{"compound": "MoSiGe", "space_group": "Cmmm, orthorhombic", "method": "DFT-HSE06", "theoretical band gap [eV]": 0.00}